MoSrF6 [P312], neutral Li interstitial, 24-atom host supercell | DFT (PBEsol) | net spin moment of the cell 7 μB | largest spin moment on one atom 1.431 μB
Zn2ZrGe2 [Cmcm], (110) surface, 11.2 Å film | PET-OMAD-S (machine-learned potential) | surface energy 1.48 J/m2